First-principles data

crystal & case & functional & d$_{min}$(C–Rh), adsorbate C to surface Rh [Å] & maximum C-C bond length within the adsorbate [Å] & d$_{max}$(C-H) within the adsorbate [Å] \\
\hline
CCHCHCCHC adsorbed on Rh(111) precovered with 3.0 I per nm² & 1.01 nm² cell & rev-vdW-DF2 & 1.93 & 1.43 & 1.10 \\